DFT results

According to RPBE//rev-vdW-DF2, the reaction Rh(hfac)(CO)2* → Rh(CO)2* + hfac* on Rh(211) precovered with 11.2 B per nm² (1.78 nm² cell, hfac: hexafluoroacetylacetonate) (remark: the surface itself rearranges; DFT didn't follow the whole path; it binds differently on the clean surface; the clean surface's value is doubtful) has a TS energy shift, covered minus clean surface, gas-referenced of 0.81 eV.

At the optB88-vdW//rev-vdW-DF2 level, CH₃CH₂I* → CH₃CHI* + H* on acac-precovered Ir(111) (3.1 acac/nm²) (1.61 nm² cell, acac: acetylacetonate) (remark: the same calculation in rev-vdW-DF2 missed its lab check on clean surfaces' barriers; the layer has a lower arrangement that the search missed; the layer rearranges into a higher form than its reference, and a lower one may exist; the search may have missed a lower arrangement of the layer; it binds differently on the clean surface; the clean surface's cell may differ in width) shows a TS energy shift, covered minus clean surface, gas-referenced of 1.98 eV.

According to optB88-vdW//rev-vdW-DF2, the reaction N2H4* → NH2NH* + H* on Ru(10-15) precovered with 1.2 chd per nm² (1.69 nm² cell, chd: 1,3-cyclohexadiene) (remark: the same calculation in rev-vdW-DF2 missed its lab check on clean surfaces' barriers; the clean surface's cell may differ in width) has a TS energy shift, covered minus clean surface, gas-referenced of 0.46 eV.

At the rev-vdW-DF2 level, *MoCl₄ → *MoCl₃ + *Cl on CO*-precovered Mo(110), 10.7 CO* nm⁻² (A = 1.12 nm²) (remark: this method missed its lab check on clean surfaces' barriers; the saddle has no imaginary mode on a rigid slab; it binds differently on the clean surface) shows a TS energy shift, covered minus clean surface, gas-referenced of 4.59 eV.

At the r2SCAN+rVV10//rev-vdW-DF2 level, the reaction Ti(N(CH3)2)4* → Ti(N(CH3)2)3* + N(CH3)2* on Si-terminated C54-TiSi2(111) precovered with 8.8 Si per nm² (A = 1.82 nm²) (remark: the same calculation in rev-vdW-DF2 missed its lab check on clean surfaces' barriers; the barrier may be far too high, as the path may not begin at the reactant's lowest pose; the search may have missed a lower arrangement of the layer; the clean surface was searched harder than the layer; it binds differently on the clean surface; the clean surface's cell may differ in width) shows a TS energy shift, covered minus clean surface, gas-referenced of 0.47 eV.